Calculated properties

With DFT (r2SCAN), we obtain for interstitial O near the a-HfO2/a-InGaZnO4 interface (3.9 Å into the amorphous HfO2 from interface 1, bonded to 3 Hf + 1 O at charge +2, bonded to 3 Hf at charge -2, Fermi level at the VBM of amorphous InGaZnO4, against O2 molecules) (remark: one site in one model; not converged with the cell's size; not checked against measurements) a formation energy for a defect charge of +2 of -0.78 eV, a formation energy for a defect charge of 0 of 0.26 eV and a formation energy for a defect charge of -1 of 1.98 eV.